At the r2SCAN+rVV10 level, K2Np3SnS8 (R3m) shows a splitting between the top valence band and the next same-spin band of 0.04 eV. According to r2SCAN+rVV10, RbCuNpSe3 (Cmcm) has a splitting between the top valence band and the next same-spin band of 0.00 eV.